First-principles data

Task: estimate the DFT (LDA) result for LaIn2Ge2 (P-3m1).
Answer: electronic density of states near the Fermi level (within about 0.2 eV) 0.416 states/eV per atom

Task: estimate the DFT-HSE06 result for Cu3Cd (Pm-3m, no. 221) (in the Au3Cd lattice).
Answer: electronic density of states near the Fermi level (within about 0.2 eV) 0.309 states/eV per atom

Q: What does DFT-HSE06 give for NbO (Pm-3m, no. 221) (+0.5% [111] uniaxial strain)?
A: The electronic density of states near the Fermi level (within about 0.2 eV) is 0.232 states/eV per atom, the E_strain is 0.332 meV per atom and the uniaxial stress (tension positive) is 1.782 GPa.

Q: What does r2SCAN+SOC give for V4AuC2P (P-6m2, no. 187) (in the Ta4AuC2P lattice)?
A: The electronic density of states near the Fermi level (within about 0.2 eV) is 0.714 states/eV per atom.

Task: estimate the DFT-r2SCAN result for YIr2Ga2 (I4/mmm, no. 139).
Answer: electronic density of states near the Fermi level (within about 0.2 eV) 0.407 states/eV per atom

Q: What does r2SCAN+SOC give for TiRh2In (Fm-3m, no. 225) (in the MgRh2In lattice)?
A: The electronic density of states near the Fermi level (within about 0.2 eV) is 0.852 states/eV per atom and the ⟨vF⟩ is 2.662 10⁵ m/s.

Task: estimate the DFT (LDA) result for Ni5InP (P4/mmm).
Answer: electronic density of states near the Fermi level (within about 0.2 eV) 0.231 states/eV per atom

Q: What does DFT (LDA) give for Sn2GeSi (Fmm2, no. 42) (-1.5% (100) biaxial strain)?
A: The electronic density of states near the Fermi level (within about 0.2 eV) is 0.124 states/eV per atom.